We ran r2SCAN+rVV10 on a C atom (bonded to 2 H, N and C; one of 4 alike) of intact adsorbed Hf(NEtMe)4 on (110) surface of molybdenum with a 2×1 superstructure of oxygen in threefold hollows at half-monolayer coverage (adsorption density 0.55 nm⁻²) (remark: at best metastable, as a reacted form is lower) and found that its d(C–H) is 1.09 Å, its d(C–N) is 1.49 Å, its C–C bond length is 1.53 Å and its perpendicular height above the outermost heavy atom of the adsorbate-free substrate is 2.0 Å. We ran ωB97M(2) with measured sublimation enthalpies on the reaction Pt(acac)2(g) + 3/4 Zn(C2H5)2(g) → Pt(s) + 3/4 Zn(g) + 7/4 Hacac(g) + 15/8 C2H4(g) + 1/2 CO(g) (Hacac: acetylacetone (enol), acac: acetylacetonate) (remark: the same calculation in ωB97M-V missed its lab check) and found that its reaction enthalpy at 298 K is 0.67 eV. When an O vacancy near the interface of amorphous SiO2 on monolayer MoS2 (molecular O2 reference state, Fermi level at Ev of the MoS2 monolayer, site bonded to 2 Si lying 3.2 Å into amorphous SiO2 from interface 2) is calculated with HSE06+D3(BJ) (remark: one site in one model; not checked against measurements), the E_f (q = +1) is 6.80 eV and the E_f (q = 0) is 5.79 eV. We ran binary-encounter-Bethe (BEB) theory on Hartree-Fock orbitals with an ωB97M-V threshold on gaseous CCl2Br2 (name: dibromodichloromethane) (remark: this method missed its lab check) and found that its maximum of the total ionization cross section σ_ion(E) for electron collisions is 15.1 Å². We ran r2SCAN+rVV10 on a C atom (bonded to 3 H and N; one of 6 alike) of intact adsorbed Al(NMe2)3 on (0001)-oriented α-Al2O3 with its surface hydroxylated to 15.3 bridging OH per nm² (adsorption density 0.73 nm⁻²) and found that its C-H bond length (min) is 1.09 Å, its longest C-H bond distance is 1.11 Å, its d(C–N) is 1.45 Å and its perpendicular height above the outermost heavy atom of the adsorbate-free substrate is 2.8 Å. We ran optB88-vdW//rev-vdW-DF2 on the reaction Al(EtCp)I2* → Al(EtCp)I* + I* on Al/Ir-terminated IrAl(110) (remark: the same calculation in rev-vdW-DF2 missed its lab check; DFT didn't follow the whole path) and found that its TS energy vs. gas-phase reactant is -3.40 eV. We ran HSE06 on B in an interstitial position in ordered Mg0.25Zn0.75Se (space group P-43m) (chemically ordered alloy) (remark: a lower state may be missing; the host's gap may be too narrow; this method missed its lab check) and found that its E(3+/+) - E_VBM is 1.02 eV and its E_CBM - E(3+/+) is 1.62 eV. We ran RPBE on rescaled rev-vdW-DF2 geometries on interstitial S in the subsurface of Si-terminated IrSi(011) (cell axes with b < a < c, 1.3 S/nm², most stable site 2.15–4.3 Å below the surface) (remark: the same calculation in rev-vdW-DF2 missed its lab check on pure metals; a whole plane shifted sideways, so it may depend on the slab's size) and found that its absorption energy (S referenced to gas-phase H2S − H2, negative = exothermic) is 2.95 eV and its energy relative to the S adatom is 3.68 eV. When the reaction cyclo[C(CH2CH3)(SiI3)CHCHCHCH]* → cyclo[C(CH2CH3)(SiI2)CHCHCHCH]* + I* on Co/Si-terminated CoSi2(110) is calculated with harmonic transition-state theory on RPBE//rev-vdW-DF2 (remark: further bonds break past the saddle; the reactant is unbound in this method, so this means little), the log10 of the forward rate constant in s⁻¹ at 200 °C is 8.8, the log10 of the forward rate constant in s⁻¹ at 300 °C is 9.6 and the log10 of the forward rate constant in s⁻¹ at 400 °C is 10.1. We ran r2SCAN+rVV10 on a free-standing (010) film of 6 cation layers cut from polar orthorhombic (Pca21) Hf0.5Zr0.5O2 (polar axis c, Hf and Zr in alternate planes, with 2 H2O taken up on each face per 27 Å² cell) (remark: not checked against measurements) and found that its energy above the monoclinic bulk (space group P21/c), with H2O referenced to the free molecule at 0 K is 2.1 meV per cation. When a random distribution of Zn on the Ta sublattice of tantalum (Ta) (space group Im-3m) (N_defects/N_sites = 6.0/100) is calculated with PBEsol, the atomic RMSD from ideal lattice sites is 0.04 Å and the largest principal strain against the equal-volume perfect lattice in any cell, good to 2 points is 0.4 %. We ran rev-vdW-DF2 on the band of the umbrella of CH3 bonded to In (2 modes per cell) at the reacting site after the step Hf-O-H* + InMe3 → Hf-O-InMe2* + CH4 (earlier: HfCl4 binds at O-H and loses Cl as HCl, then H2O replaces the grafted group's Cl with OH, releasing HCl (three times)) on α-cristobalite SiO2(101) slab bearing 4.9 single silanols (≡Si-OH) per square nanometer of surface (1.6 nm² per periodic cell) (remark: not checked against measurements; the product may have lower forms) and found that its out-of-plane IR intensity per cell is 0.1 km/mol.